Simulation summary

Q: What does LAK with a full core hole on r2SCAN geometries give for an O atom (neighbours Ga at 1.92 Å (which has 5 O), Zn at 1.94 Å (4 O), Zn at 2.08 Å (5 O), In at 2.36 Å (6 O)) in a-InGaZnO₄ obtained at a quenching rate of 270 K ps⁻¹ (defect-free, melt-quenched sample 7, broadened by 1 eV, energy scale aligned to the experimental peak of ZnO) (remark: such values missed their lab check; a learned potential made the glass)?
A: The O K-edge onset energy (σ = 0.25 Mb) is 532.12 eV, the O K-edge XAS centroid (528–548 eV) is 538.68 eV, the O K-edge XAS peak position (1st of 3 peaks) is 533.9 eV, the energy of the 2nd of 3 peaks in the O K-edge XANES is 539.4 eV and the O K-edge absorption peak energy (3rd of 3 peaks) is 542.1 eV.

Task: estimate the HSE06 result for a missing nitrogen atom with 2 added hydrogen atoms near the interface of SiO₂ with the polar faces of Al₀.₂₅Ga₀.₇₅N (1.3 Å from interface 1 on the Al₀.₂₅Ga₀.₇₅N side, metal-face Al₀.₂₅Ga₀.₇₅N(0001) in contact with SiO₂) (remark: one site in one model; the passivant doesn't stay bonded at the defect; the defect moves or rebonds away from this site; this method missed its lab check).
Answer: isotropic part of the 69Ga hyperfine tensor at the atom with the largest spin, charge state 0 4057.1 MHz

Q: What does rev-vdW-DF2 with spin-orbit coupling give for the ZrS₂(1L)/Al₂Se₃(1L) stack (polar Al₂Se₃, α-In₂Se₃ prototype) (1×1 on 1×1, polar layer lattice-matched by strain and polarized toward ZrS₂, contact on its tetrahedral side) (remark: not checked against measurements; rough, as the gap is nearly or fully closed)?
A: The Ev(Γ) vs. top-surface vacuum level is -5.405 eV, the contribution of layer 1 from the bottom to the valence band maximum is 100 %, the contribution of layer 2 from the bottom to the valence band maximum is 0.00 %, the vacuum-aligned CBM at M (top-side vacuum reference) is -5.524 eV, the layer 1 character of the conduction-band minimum (bottom layer = 1) is 1 % and the layer 2 character of the conduction-band minimum (bottom layer = 1) is 99 %.

Q: What does PBEsol on HSE06 geometries give for the complex formed by an oxygen vacancy and an yttrium atom occupying a hafnium lattice site (VO–YHf) in ferroelectric orthorhombic HfO₂ (charge 0, spin 1/2, on the O site with 3 Hf at a mean 2.10 Å, about C1 symmetry, nucleus: Hf with 7 O at 2.04 to 2.26 Å, 3.51 Å from the atom with the most spin) (remark: the electron may be partly the host's own)?
A: The spin-up minus spin-down electron count in the atom's Voronoi cell is 0.007 electrons.